Relaxed structures from a DFT study of interstitial H in amorphous Al-Sn-Zn oxide (Al:Sn:Zn = 1:2:4)

They can include metastable forms and reference structures, such as a clean host or a free molecule. Learned potentials proposed many of the starting structures, and made any amorphous part.

A periodic cell (Al10HO95Sn20Zn40, charge +1), relaxed in r2SCAN:
166
Lattice="12.6635 0 0 0 12.6635 0 0 0 12.6635" pbc="T T T"
O 11.492 4.322 0.047
O 5.739 7.824 0.082
Sn 9.623 11.84 0.203
Zn 3.474 11.866 0.499
Al 10.724 5.848 0.564
Zn 2.485 8.534 0.632
O 0.325 2.297 0.837
Zn 6.08 4.097 0.832
O 3.05 2.49 0.906
O 1.57 4.888 0.857
O 4.566 5.322 0.908
Zn 0.202 11.211 1.16
O 1.76 12.3 1.287
Al 8.993 3.438 1.369
O 9.231 5.177 1.412
Al 6.538 11.187 1.397
O 7.843 7.65 1.594
O 10.838 8.689 1.556
O 11.069 11.858 1.588
O 8.111 11.965 1.642
Zn 12.6 4.238 1.762
O 5.019 12.039 1.768
O 10.406 2.521 1.979
O 7.389 3.237 1.957
Sn 3.202 4.346 1.997
O 1.607 7.571 2.071
O 4.006 8.358 2.138
Sn 1.617 1.413 2.196
O 11.619 6.127 2.19
Sn 5.901 7.963 2.178
Sn 12.463 8.123 2.51
O 6.588 9.843 2.669
Zn 9.281 8.694 2.771
Zn 8.163 5.93 2.877
O 4.817 3.654 2.975
O 0.3 10.03 2.951
O 1.901 3.265 3.179
Al 2.897 7.613 3.307
O 12.596 1.207 3.407
Zn 11.377 11.189 3.428
Al 4.575 12.557 3.405
O 3.061 0.761 3.52
Zn 6.483 2.622 3.501
O 3.371 5.913 3.518
Zn 8.722 12.25 3.481
O 6.358 6.552 3.622
O 9.62 10.386 3.655
O 12.281 4.088 3.783
Sn 10.93 2.385 3.909
H 0.597 3.871 3.89
O 9.393 7.067 3.875
O 5.831 0.946 4.094
Sn 10.945 5.804 4.131
O 9.758 4.149 4.266
O 12.221 7.468 4.348
O 9.418 1.124 4.485
Sn 4.953 4.961 4.539
O 2.6 8.839 4.529
Al 6.42 10.171 4.47
O 4.827 11.168 4.535
Zn 2.943 2.381 4.684
Zn 1.203 10.312 4.777
O 7.447 11.585 4.834
O 6.666 3.95 4.924
O 5.313 8.795 4.9
O 12.324 11.514 5.128
Zn 0.266 0.642 5.26
Al 3.84 9.774 5.449
Zn 9.351 10.226 5.546
O 3.82 3.744 5.606
Zn 8.319 4.344 5.727
O 7.626 9.204 5.692
Sn 6.501 7.436 5.849
Sn 6.283 0.151 5.917
O 11.483 1.985 5.896
O 1.793 1.452 6.016
O 2.645 11.035 6.026
O 4.893 6.274 6.101
O 11.056 6.021 6.173
O 1.401 6.618 6.213
O 8.002 6.231 6.251
Sn 12.42 7.78 6.361
O 10.67 8.921 6.354
Zn 9.493 7.389 6.579
Zn 3.03 0.133 6.677
Sn 9.706 1.26 6.653
Zn 3.184 6.959 6.74
O 9.844 11.802 6.668
O 4.755 1.03 6.836
Zn 11.658 10.892 6.872
O 7.683 1.129 6.974
O 0.511 9.578 6.974
O 9.343 3.349 7.107
O 3.698 8.876 7.124
Zn 4.468 2.999 7.207
Zn 11.014 4.342 7.224
O 5.844 11.227 7.207
Zn 1.069 2.47 7.481
Zn 7.277 9.95 7.609
Zn 2.251 10.125 7.799
Zn 0.955 5.685 7.86
O 6.517 8.041 7.897
O 0.062 4.01 7.992
O 2.736 3.238 8.107
O 12.42 7.267 8.345
O 9.179 7.654 8.537
Zn 6.782 1.76 8.626
Zn 4.834 8.669 8.635
O 3.306 12.063 8.636
O 10.334 0.945 8.668
O 2.67 6.147 8.739
Al 5.076 11.803 8.731
Zn 9.662 11.752 8.663
O 0.909 0.968 8.75
O 5.449 3.217 8.809
Zn 8.923 4.078 8.994
Al 7.589 7.144 9.03
Zn 12.466 9.289 9.047
O 11.617 11.199 8.961
O 7.405 5.444 9.247
O 8.251 10.604 9.158
O 10.579 4.949 9.326
Zn 10.779 6.832 9.33
O 6.119 0.231 9.558
O 1.719 9.391 9.587
Sn 2.946 4.318 9.678
O 5.324 10.316 9.721
Sn 11.967 0.401 9.895
O 7.843 2.827 9.927
Zn 12.154 4.033 9.934
Zn 2.488 7.648 9.971
Sn 2.441 0.583 10.058
Zn 9.194 9.217 10.122
O 11.094 8.579 10.255
Sn 6.305 4.158 10.373
O 4.45 7.885 10.374
O 7.527 8.053 10.604
Zn 7.106 11.569 10.584
O 4.473 4.966 10.721
O 12.182 2.317 10.77
O 2.773 2.501 10.756
O 1.215 4.766 10.83
O 0.955 12.219 10.94
Zn 1.528 10.399 11.229
O 3.795 0.141 11.495
Sn 5.083 9.4 11.513
Zn 7.763 1.773 11.587
O 8.28 12.62 11.623
O 10.985 0.322 11.795
O 5.998 2.75 11.945
O 2.38 7.111 11.898
Zn 4.328 6.418 12.004
O 9.711 10.033 12.005
Zn 4.297 1.916 12.104
O 7.005 5.244 12.051
Zn 1.545 3.076 12.187
Al 1.078 5.963 12.197
O 9.763 7.017 12.2
Sn 11.225 8.653 12.233
Sn 7.764 7.033 12.309
O 3.298 10.009 12.312
O 9.224 2.703 12.44
O 6.376 10.61 12.39
O 12.236 6.837 12.452
Sn 11.178 2.261 12.55
O 0.334 9.647 12.602

A periodic cell (Al10HO95Sn20Zn40, charge +1), relaxed in HSE06:
166
Lattice="12.6635 0 0 0 12.6635 0 0 0 12.6635" pbc="T T T"
O 11.485 4.319 0.058
O 5.736 7.832 0.079
Sn 9.628 11.835 0.207
Zn 3.467 11.87 0.515
Al 10.721 5.845 0.575
Zn 2.504 8.516 0.638
O 0.321 2.288 0.833
Zn 6.085 4.089 0.808
O 3.042 2.493 0.91
O 1.567 4.883 0.865
O 4.546 5.284 0.878
Zn 0.2 11.204 1.165
O 1.75 12.311 1.302
Al 9.001 3.437 1.376
O 9.222 5.177 1.416
Al 6.537 11.186 1.402
O 7.834 7.656 1.575
O 10.856 8.668 1.56
O 8.115 11.944 1.641
O 11.062 11.852 1.588
Zn 12.593 4.228 1.765
O 5.023 12.039 1.778
O 7.39 3.22 1.934
O 10.415 2.531 1.988
Sn 3.201 4.342 1.996
O 1.608 7.573 2.084
O 4.012 8.345 2.135
Sn 1.619 1.422 2.198
O 11.619 6.119 2.197
Sn 5.906 7.977 2.164
Sn 12.468 8.108 2.517
O 6.577 9.841 2.675
Zn 9.293 8.69 2.765
Zn 8.15 5.944 2.877
O 4.812 3.667 2.97
O 0.297 10.008 2.954
O 1.903 3.269 3.17
Al 2.907 7.61 3.307
O 12.603 1.237 3.406
Zn 11.382 11.168 3.431
Al 4.581 12.564 3.413
O 3.07 0.773 3.509
Zn 6.472 2.63 3.488
O 3.376 5.91 3.507
Zn 8.715 12.244 3.483
O 6.34 6.577 3.596
O 9.62 10.384 3.657
O 12.279 4.089 3.789
Sn 10.93 2.388 3.91
H 0.587 3.879 3.896
O 9.399 7.059 3.863
O 5.84 0.944 4.103
Sn 10.94 5.8 4.126
O 9.773 4.147 4.269
O 12.209 7.46 4.345
O 9.433 1.121 4.484
Sn 4.956 4.969 4.524
O 2.617 8.836 4.528
Al 6.413 10.175 4.477
O 4.824 11.172 4.542
Zn 2.937 2.393 4.686
Zn 1.211 10.306 4.779
O 7.437 11.583 4.839
O 6.68 3.991 4.875
O 5.316 8.806 4.919
O 12.346 11.528 5.118
Zn 0.271 0.664 5.251
Al 3.844 9.773 5.458
Zn 9.347 10.216 5.543
O 3.85 3.744 5.595
Zn 8.32 4.348 5.723
O 7.618 9.207 5.71
Sn 6.285 0.147 5.921
O 11.472 1.987 5.888
Sn 6.49 7.449 5.862
O 1.805 1.451 6.027
O 2.654 11.024 6.043
O 4.89 6.285 6.074
O 11.051 6.016 6.16
O 7.984 6.246 6.232
O 1.386 6.629 6.214
Sn 12.403 7.774 6.35
O 10.667 8.912 6.345
Sn 9.711 1.254 6.642
Zn 9.488 7.381 6.58
Zn 3.04 0.127 6.693
Zn 3.176 6.958 6.73
O 9.855 11.804 6.654
O 4.766 1.028 6.824
O 0.502 9.562 6.938
Zn 11.668 10.896 6.851
O 7.698 1.11 6.963
O 9.343 3.339 7.098
O 3.701 8.864 7.132
Zn 4.477 3.001 7.208
Zn 11.021 4.33 7.215
O 5.844 11.237 7.22
Zn 1.102 2.476 7.501
Zn 7.268 9.954 7.627
Zn 2.233 10.082 7.783
Zn 0.941 5.701 7.858
O 6.514 8.035 7.906
O 0.072 4.013 7.992
O 2.757 3.276 8.117
O 12.395 7.281 8.326
O 9.172 7.648 8.533
Zn 6.815 1.749 8.628
Zn 4.84 8.68 8.648
Zn 9.68 11.742 8.644
O 10.351 0.936 8.651
Al 5.08 11.816 8.744
O 3.32 12.105 8.661
O 0.91 0.986 8.779
O 5.512 3.217 8.772
O 2.644 6.153 8.755
Zn 8.923 4.078 8.984
Al 7.59 7.138 9.033
Zn 12.446 9.283 9.043
O 11.63 11.206 8.953
O 7.407 5.441 9.245
O 8.267 10.602 9.166
O 10.582 4.945 9.311
Zn 10.769 6.83 9.327
O 6.137 0.227 9.564
O 1.698 9.387 9.581
Sn 2.919 4.337 9.693
O 5.317 10.325 9.736
Sn 11.964 0.405 9.896
O 7.857 2.832 9.94
Zn 12.147 4.021 9.927
Zn 2.478 7.652 9.991
Sn 2.432 0.588 10.076
Zn 9.189 9.208 10.141
O 11.088 8.57 10.273
Sn 6.309 4.149 10.352
O 4.438 7.906 10.387
O 7.543 8.033 10.611
Zn 7.118 11.569 10.592
O 2.759 2.509 10.75
O 4.481 4.965 10.674
O 12.153 2.312 10.77
O 1.208 4.768 10.841
O 0.947 12.221 10.932
Zn 1.514 10.397 11.226
O 3.771 0.155 11.511
Sn 5.066 9.41 11.524
Zn 7.774 1.779 11.595
O 8.277 12.616 11.654
O 10.978 0.325 11.795
O 5.992 2.757 11.918
O 2.378 7.097 11.909
O 6.987 5.258 12.031
Zn 4.345 6.402 11.987
O 9.725 10.032 12.024
Zn 4.289 1.929 12.099
Zn 1.549 3.084 12.202
Al 1.072 5.959 12.213
O 9.76 7.013 12.215
Sn 11.225 8.646 12.243
Sn 7.767 7.024 12.309
O 3.292 10.01 12.316
O 6.359 10.604 12.4
O 9.238 2.693 12.457
O 12.234 6.835 12.461
Sn 11.181 2.259 12.553
O 0.315 9.649 12.594

A periodic cell (Al10HO95Sn20Zn40, charge -1), relaxed in r2SCAN:
166
Lattice="12.6635 0 0 0 12.6635 0 0 0 12.6635" pbc="T T T"
Sn 11.209 2.367 0.016
O 5.803 7.826 0.029
O 11.641 4.343 0.193
Sn 9.67 11.828 0.199
Zn 2.384 8.563 0.545
Zn 3.512 11.883 0.5
Al 10.793 5.843 0.582
Zn 6.141 4.117 0.746
O 1.65 4.893 0.844
O 0.398 2.264 0.865
O 3.14 2.468 0.871
O 4.627 5.321 0.857
Zn 0.265 11.176 1.161
Al 8.985 3.463 1.377
O 9.293 5.185 1.445
Al 6.57 11.193 1.4
O 1.821 12.261 1.352
O 7.881 7.634 1.582
O 10.896 8.715 1.559
O 11.117 11.754 1.581
O 8.152 11.957 1.644
O 5.05 12.046 1.778
O 10.306 2.41 1.974
O 7.378 3.285 1.955
Zn 0.174 4.256 2.004
Sn 3.282 4.316 1.95
O 1.645 7.575 2.032
O 4.068 8.339 2.033
Sn 5.954 7.948 2.146
Sn 1.659 1.401 2.212
O 11.665 6.174 2.162
Sn 12.49 8.072 2.529
O 6.62 9.84 2.663
Zn 9.333 8.669 2.758
Zn 8.182 5.877 2.926
O 0.345 9.983 2.926
O 4.853 3.659 2.99
O 1.928 3.276 3.078
Al 2.974 7.612 3.216
O 12.613 1.223 3.413
Zn 11.409 11.149 3.412
Al 4.603 12.587 3.412
Zn 6.499 2.653 3.514
O 3.429 5.919 3.459
Zn 8.777 12.228 3.486
O 3.095 0.799 3.566
O 6.383 6.546 3.618
O 9.646 10.354 3.68
O 12.117 4.094 3.791
Sn 10.944 2.43 3.883
O 9.414 7.062 3.876
O 5.917 0.933 4.051
Sn 10.915 5.714 4.065
O 9.554 4.143 4.217
O 12.229 7.357 4.33
O 2.743 8.834 4.431
O 9.528 1.062 4.514
Al 6.47 10.174 4.466
O 4.88 11.191 4.541
Sn 4.939 4.961 4.55
Zn 2.769 2.487 4.71
Zn 1.252 10.223 4.701
O 7.499 11.578 4.848
O 5.368 8.814 4.914
O 6.603 3.906 5.016
O 12.353 11.529 5.064
Zn 0.261 0.649 5.256
Al 3.88 9.768 5.447
O 3.753 3.793 5.615
Zn 9.385 10.204 5.581
O 7.663 9.206 5.711
Zn 8.282 4.322 5.775
Sn 6.296 0.143 5.895
O 11.482 2.103 5.923
Sn 6.524 7.443 5.862
O 2.692 11.017 6.046
O 1.773 1.44 6.068
O 11.039 5.894 6.131
O 4.917 6.28 6.099
O 1.45 6.37 6.168
O 8.01 6.228 6.251
Sn 12.474 7.567 6.319
O 10.739 8.861 6.332
O 0.73 9.299 6.385
Zn 9.548 7.333 6.555
Zn 3.051 0.116 6.682
Sn 9.749 1.207 6.67
Zn 3.168 6.909 6.701
Zn 11.783 10.62 6.686
O 9.947 11.734 6.739
O 4.767 1.063 6.755
Zn 11.158 4.041 6.862
O 7.719 1.09 6.952
O 9.353 3.333 7.12
O 3.696 8.816 7.103
Zn 4.459 3.003 7.179
O 5.848 11.24 7.211
Zn 1.065 2.415 7.577
Zn 7.293 9.966 7.615
Zn 2.079 9.93 7.652
Zn 0.987 5.556 7.869
O 6.534 8.052 7.907
O 12.651 3.938 8.04
H 12.645 10.959 8.049
O 2.728 3.263 8.118
O 12.501 7.159 8.293
O 9.237 7.664 8.498
O 10.407 0.979 8.643
Zn 6.839 1.769 8.589
Zn 4.826 8.671 8.623
O 2.681 6.143 8.75
Al 5.099 11.825 8.745
Zn 9.728 11.769 8.724
O 3.366 12.199 8.652
O 5.491 3.212 8.761
O 0.871 0.959 8.862
Zn 9.07 4.12 8.977
Al 7.654 7.155 9.001
O 7.452 5.454 9.183
O 8.251 10.611 9.157
Zn 10.872 6.852 9.276
Zn 12.291 9.81 9.253
O 6.177 0.244 9.54
O 1.625 9.423 9.525
Sn 2.981 4.332 9.697
O 10.538 5.047 9.702
O 5.32 10.326 9.716
O 7.917 2.843 9.857
Zn 2.402 7.673 9.929
O 11.184 11.324 9.946
Zn 12.117 4.073 9.965
Sn 11.939 0.5 10.09
Sn 2.468 0.604 10.095
Zn 9.233 9.261 10.138
O 11.14 8.597 10.235
Sn 6.378 4.167 10.308
O 4.401 7.922 10.365
O 7.593 8.05 10.577
Zn 7.15 11.59 10.582
O 4.546 4.984 10.681
O 2.828 2.517 10.766
O 1.246 4.748 10.829
O 12.214 2.387 10.869
O 1.015 12.269 11.056
Zn 1.588 10.44 11.193
O 3.86 0.147 11.504
Zn 7.903 1.819 11.531
Sn 5.095 9.41 11.508
O 8.323 12.637 11.628
O 6.078 2.761 11.882
O 2.378 7.1 11.856
O 10.971 0.484 11.99
O 7.079 5.254 11.998
Zn 4.339 6.441 11.965
Zn 4.381 1.926 12.083
O 9.664 9.971 12.081
Zn 1.562 3.067 12.196
Al 1.09 5.936 12.192
O 9.817 7.025 12.235
Sn 11.252 8.65 12.232
Sn 7.825 7.042 12.287
O 3.309 10.026 12.291
O 9.257 2.867 12.404
O 12.274 6.847 12.418
O 6.385 10.629 12.388
O 0.405 9.627 12.567

A periodic cell (Al10HO95Sn20Zn40, charge -1), relaxed in HSE06:
166
Lattice="12.6635 0 0 0 12.6635 0 0 0 12.6635" pbc="T T T"
Sn 11.209 2.361 0.021
O 5.802 7.835 0.026
O 11.634 4.335 0.204
Sn 9.673 11.829 0.208
Zn 3.509 11.889 0.515
Al 10.792 5.838 0.591
Zn 2.396 8.547 0.551
Zn 6.148 4.111 0.729
O 4.611 5.288 0.834
O 0.394 2.257 0.863
O 3.133 2.473 0.875
O 1.65 4.889 0.851
Zn 0.262 11.168 1.164
Al 8.991 3.461 1.386
O 9.284 5.184 1.447
Al 6.568 11.192 1.408
O 1.811 12.274 1.359
O 7.873 7.644 1.563
O 10.912 8.696 1.561
O 11.111 11.749 1.583
O 8.154 11.94 1.646
O 5.055 12.047 1.79
O 7.38 3.266 1.937
Sn 3.282 4.313 1.95
O 10.315 2.415 1.981
Zn 0.168 4.247 2.004
O 1.647 7.573 2.045
O 4.073 8.326 2.03
Sn 5.958 7.961 2.133
Sn 1.658 1.408 2.213
O 11.665 6.165 2.166
Sn 12.496 8.054 2.53
O 6.607 9.837 2.671
Zn 9.345 8.665 2.753
Zn 8.172 5.897 2.921
O 0.343 9.959 2.92
O 4.848 3.67 2.986
O 1.934 3.274 3.071
Al 2.984 7.608 3.216
O 12.62 1.249 3.411
Zn 11.414 11.124 3.412
Al 4.607 12.591 3.421
Zn 6.489 2.658 3.506
O 3.435 5.914 3.451
Zn 8.771 12.222 3.492
O 3.1 0.804 3.553
O 6.367 6.567 3.586
O 9.645 10.352 3.682
O 12.109 4.093 3.792
Sn 10.944 2.432 3.883
O 9.424 7.051 3.861
O 5.918 0.934 4.066
Sn 10.914 5.706 4.059
O 9.569 4.135 4.217
O 12.218 7.349 4.321
O 2.761 8.831 4.428
O 9.539 1.064 4.513
Sn 4.943 4.968 4.537
Al 6.46 10.178 4.475
O 4.877 11.195 4.549
Zn 2.773 2.493 4.711
Zn 1.265 10.218 4.689
O 5.371 8.823 4.939
O 7.486 11.578 4.851
O 6.615 3.943 4.975
O 12.377 11.536 5.048
Zn 0.265 0.665 5.246
Al 3.88 9.766 5.459
O 3.781 3.791 5.606
Zn 9.381 10.194 5.579
O 7.654 9.212 5.731
Zn 8.286 4.33 5.767
Sn 6.297 0.139 5.901
O 11.473 2.099 5.915
Sn 6.513 7.458 5.882
O 1.781 1.442 6.074
O 11.036 5.891 6.116
O 4.915 6.292 6.072
O 2.698 11.008 6.057
O 7.994 6.246 6.23
O 1.436 6.382 6.168
Sn 12.46 7.568 6.3
O 10.738 8.856 6.32
O 0.723 9.286 6.358
Zn 9.546 7.326 6.556
Zn 3.057 0.111 6.691
O 4.775 1.057 6.749
Sn 9.752 1.206 6.66
Zn 3.162 6.909 6.688
Zn 11.792 10.62 6.656
O 9.956 11.74 6.722
O 7.73 1.078 6.94
Zn 11.165 4.032 6.851
O 9.355 3.328 7.112
O 3.69 8.808 7.113
Zn 4.463 3.001 7.183
O 5.848 11.251 7.226
Zn 1.09 2.419 7.592
Zn 2.057 9.904 7.64
Zn 7.284 9.971 7.635
Zn 0.968 5.581 7.869
O 6.528 8.049 7.919
O 12.66 3.943 8.034
H 12.654 10.938 8.038
O 2.745 3.284 8.132
O 12.475 7.179 8.267
O 9.229 7.66 8.491
O 10.417 0.976 8.624
Zn 6.864 1.763 8.59
Zn 4.826 8.686 8.635
O 5.538 3.214 8.733
Zn 9.742 11.765 8.702
O 3.378 12.236 8.673
O 2.655 6.142 8.767
Al 5.101 11.84 8.758
O 0.869 0.972 8.886
Zn 9.065 4.122 8.971
Al 7.656 7.153 9.006
O 7.446 5.456 9.183
O 8.264 10.614 9.167
Zn 10.862 6.854 9.274
Zn 12.291 9.787 9.257
O 6.191 0.244 9.546
O 1.62 9.418 9.53
Sn 2.955 4.344 9.709
O 10.543 5.044 9.681
O 5.312 10.338 9.733
O 7.923 2.851 9.869
Zn 2.401 7.673 9.949
O 11.201 11.331 9.922
Zn 12.109 4.058 9.956
Sn 11.934 0.5 10.091
Sn 2.459 0.609 10.11
Zn 9.23 9.262 10.16
Sn 6.375 4.161 10.291
O 11.132 8.591 10.255
O 4.395 7.94 10.378
O 4.545 4.98 10.644
O 7.613 8.035 10.587
Zn 7.16 11.596 10.591
O 2.811 2.522 10.761
O 1.239 4.748 10.84
O 12.179 2.378 10.868
O 1.013 12.267 11.048
Zn 1.585 10.438 11.198
O 3.838 0.16 11.517
Zn 7.907 1.826 11.54
Sn 5.083 9.419 11.519
O 8.321 12.638 11.658
O 6.069 2.77 11.861
O 2.378 7.087 11.867
O 10.967 0.48 11.996
O 7.062 5.267 11.982
Zn 4.356 6.426 11.953
Zn 4.371 1.938 12.077
O 9.691 9.982 12.094
Zn 1.568 3.077 12.214
Al 1.087 5.932 12.206
Sn 11.254 8.642 12.242
Sn 7.829 7.032 12.287
O 9.815 7.022 12.25
O 3.309 10.027 12.3
O 9.268 2.858 12.42
O 12.273 6.844 12.426
O 6.37 10.625 12.4
O 0.394 9.622 12.563

A periodic cell (Al10HO95Sn20Zn40, charge -1), relaxed in r2SCAN:
166
Lattice="12.6635 0 0 0 12.6635 0 0 0 12.6635" pbc="T T T"
O 5.788 7.854 0.028
O 11.67 4.308 0.147
Sn 9.638 11.887 0.283
Al 10.833 5.831 0.542
Zn 3.498 11.862 0.508
Zn 2.506 8.536 0.631
O 0.415 2.216 0.8
O 3.155 2.506 0.823
Zn 6.138 4.116 0.782
O 1.684 4.924 0.828
O 4.681 5.4 0.942
Zn 0.219 11.198 1.223
Al 9.025 3.45 1.282
O 1.799 12.26 1.331
O 9.326 5.168 1.389
Al 6.521 11.212 1.393
O 7.862 7.612 1.59
O 10.891 8.778 1.588
O 11.117 11.905 1.63
O 8.117 11.908 1.713
O 5.023 12.104 1.771
O 10.334 2.377 1.869
O 7.43 3.234 1.903
Zn 0.166 4.266 1.903
Sn 3.295 4.324 1.946
O 11.697 6.231 2.115
O 1.617 7.631 2.068
Sn 5.915 7.887 2.133
O 4.025 8.307 2.134
Sn 1.623 1.388 2.211
Sn 12.479 8.16 2.576
O 6.472 9.824 2.563
Zn 9.283 8.686 2.773
Zn 8.256 5.857 2.917
O 1.923 3.263 3.041
O 4.889 3.66 2.953
O 0.29 10.068 3.08
Al 2.897 7.601 3.315
O 12.578 1.172 3.429
Al 4.57 12.6 3.418
Zn 6.548 2.63 3.487
O 3.395 5.901 3.504
Zn 11.39 11.281 3.489
O 3.057 0.802 3.561
O 6.38 6.491 3.607
O 9.672 10.404 3.636
Zn 8.734 12.236 3.559
O 12.124 4.081 3.677
Sn 10.905 2.453 3.8
O 9.506 7.046 3.824
Sn 11.004 5.732 4.033
O 5.866 0.953 4.091
O 9.572 4.204 4.173
O 12.411 7.31 4.337
O 9.41 1.2 4.429
Al 6.389 10.113 4.36
Sn 4.966 4.952 4.533
O 2.569 8.815 4.546
O 4.799 11.185 4.521
Zn 2.728 2.496 4.686
O 7.411 11.513 4.831
Zn 1.099 10.299 4.934
O 6.623 3.88 4.997
O 5.253 8.821 4.954
O 7.679 8.921 4.981
Zn 0.127 0.695 5.33
O 12.176 11.548 5.291
Al 3.801 9.771 5.444
Zn 9.318 9.851 5.42
O 3.786 3.754 5.57
Zn 8.297 4.366 5.717
O 11.455 2.277 5.848
Sn 6.56 7.454 5.756
Sn 6.288 0.113 5.9
O 1.718 1.464 6.039
O 2.62 11.038 6.045
O 11.136 5.885 6.107
O 4.969 6.271 6.106
O 10.795 8.693 6.185
O 8.015 6.219 6.273
O 1.5 6.492 6.29
Sn 12.529 7.638 6.341
H 10.321 12.517 6.45
Zn 3 0.155 6.65
Zn 9.612 7.209 6.598
Sn 9.683 1.421 6.675
O 4.755 1.004 6.844
Zn 11.224 4.077 6.808
Zn 3.268 6.926 6.8
O 0.519 9.509 6.921
Zn 11.405 10.638 6.885
O 7.648 1.17 6.955
Zn 4.445 2.975 7.149
O 9.361 3.421 7.147
O 3.689 8.879 7.149
O 9.271 10.718 7.107
O 5.931 11.241 7.255
Zn 1.061 2.469 7.563
O 6.702 8.226 7.794
Zn 2.237 10.109 7.808
Zn 7.526 10.173 7.764
O 2.708 3.326 8.034
Zn 1 5.618 7.959
O 12.658 3.995 8.068
O 12.458 7.232 8.365
O 9.301 7.618 8.505
Zn 6.722 1.822 8.585
Zn 4.977 8.765 8.551
O 3.315 12.082 8.619
Zn 9.632 11.793 8.712
Al 5.094 11.851 8.726
O 0.914 0.941 8.767
O 10.305 0.952 8.784
O 5.341 3.301 8.819
O 2.749 6.131 8.758
O 11.617 11.191 8.921
Zn 9.052 4.186 9.014
Al 7.681 7.218 8.961
Zn 12.471 9.274 9.029
O 7.409 5.521 9.178
Zn 10.841 6.828 9.417
O 8.22 10.767 9.533
O 6.072 0.324 9.585
O 1.719 9.381 9.591
Sn 3.067 4.285 9.66
O 5.284 10.371 9.711
O 7.845 2.899 9.807
O 10.544 5.017 9.796
Sn 11.959 0.388 9.916
Zn 2.577 7.665 9.939
Zn 12.142 4.044 9.996
Sn 2.447 0.547 10.069
Zn 9.238 9.323 10.227
Sn 6.351 4.234 10.323
O 4.535 7.911 10.29
O 11.11 8.636 10.287
O 7.625 8.066 10.576
O 2.841 2.466 10.693
Zn 7.05 11.761 10.745
O 12.263 2.3 10.787
O 1.311 4.734 10.814
O 4.519 4.986 10.773
O 0.957 12.189 10.95
Zn 1.544 10.376 11.243
O 3.81 0.121 11.501
Zn 7.882 1.91 11.506
Sn 5.103 9.423 11.471
O 8.235 0.1 11.834
O 10.98 0.344 11.82
O 6.057 2.801 11.88
O 2.444 7.126 11.872
Zn 4.383 1.906 12.04
O 7.088 5.265 12.012
Zn 4.37 6.456 12.012
O 9.767 10.077 12.096
Zn 1.611 3.064 12.165
Al 1.144 5.953 12.155
O 9.328 2.888 12.296
O 12.297 6.833 12.334
Sn 7.84 7.05 12.288
O 9.833 7.059 12.256
Sn 11.276 8.664 12.273
O 3.324 10.003 12.302
O 6.338 10.679 12.375
Sn 11.249 2.289 12.564
O 0.389 9.652 12.652
